Computed values

Eu₃Bi₄S₉ in Pnma, no. 62 by r2SCAN+rVV10 → V/N 25.1 Å3/atom
AcMgGeBr in R-3m, no. 166 by r2SCAN+rVV10 → effective hole mass parallel to the ab plane 1.7 mₑ, c-axis hole mass m_h,c 20 mₑ
Ba₃H₅Cl in Cmcm, no. 63 by r2SCAN shifted to the HSE06 gap → refractive index along the a axis at 589 nm 1.96, refractive index n_b at 589 nm 1.95, refractive index n in the crystallographic c direction at λ = 589 nm 1.96
La₂ScSn in P4/mmm, no. 123 by r²SCAN → d_NN(La–La) 3.41 Å, shortest Sc–Sn bond length 3.41 Å
monoclinic GaAlO₃ in C2/m, no. 12 by r²SCAN → B/G 2.03, longitudinal sound velocity 8.10 km/s, transverse elastic wave velocity v_t 4.42 km/s, average elastic wave velocity v_m 4.93 km/s, Debye temperature (Θ_D) 685 K, κ_ph,min 2.1 W/(m K)
Ca2PdPt3 in R-3m by r²SCAN → imaginary part of the dielectric constant due to interband transitions at 0.5 eV 63, imaginary part of the dielectric constant due to interband transitions at 0.75 eV 32, imaginary part of the dielectric constant due to interband transitions at 1 eV 24, imaginary part of the dielectric constant due to interband transitions at 1.25 eV 31, imaginary part of the dielectric constant due to interband transitions at 1.5 eV 32, imaginary part of the dielectric constant due to interband transitions at 2 eV 15
Na₂LiAgI₄ in Pmn2₁, no. 31 by r2SCAN+rVV10 → average QTAIM charge of Na 0.86 e, average QTAIM charge of Li 0.89 e, average QTAIM charge of Ag 0.35 e, average QTAIM charge of I -0.74 e
SrZnAl in C2/m, no. 12 by r²SCAN → imaginary part of the dielectric constant due to interband transitions at 0.5 eV 26, imaginary part of the dielectric constant due to interband transitions at 0.75 eV 32, imaginary part of the dielectric constant due to interband transitions at 1 eV 26, imaginary part of the dielectric constant due to interband transitions at 1.25 eV 22, imaginary part of the dielectric constant due to interband transitions at 1.5 eV 24, imaginary part of the dielectric constant due to interband transitions at 2 eV 25
Y₆NiRu in Pmc2₁, no. 26 by r²SCAN → Y 4d projected DOS at the Fermi level (states/eV per Y atom) 1.13, Ni 3d projected DOS at the Fermi level (states/eV per Ni atom) 0.38, Ru 4d projected DOS at the Fermi level (states/eV per Ru atom) 0.42
ZrPt₅Si in P4/mmm, no. 123 by r²SCAN → formation energy per atom -1.01 eV per atom
Ca2In3Ga in Pmm2 by r²SCAN → electronic DOS at the Fermi energy 0.42 per eV per atom
ZrAgGa in P-62m, no. 189 by r²SCAN → CIELAB lightness L* 79, a* value -1, b* (CIELAB color) 0.00, chroma in the CIE L*a*b* colour space 1